Simulation summary

silicon on W sites in the tetragonal WSi2(110) / Ti-terminated TiN(111) coincidence interface, W replaced by an antisite 1.0 Å from the interface, coverage one antisite per 0.71 nm², 4 and 9 surface cells matched, relative rotation 0.2°, TiN strained 1.2% and 0.4% by r2SCAN (remark: not checked against measurements; an idealized interface, with no sites tried inside the TiN) => segregation energy from substitutional solution in the WSi2 bulk (negative when the solute is bound) -2.55 eV
P-for-Si substitution at the (112)[1-10] symmetric tilt grain boundary in WSi2 with the C11b structure, solute concentration at the boundary of 1 atom/0.82 nm² by PBEsol (remark: not checked against measurements; the solute relaxes over 1 Å off that site) => energy of the solute at its most stable segregation site minus that on a substitutional site in bulk WSi2 -0.82 eV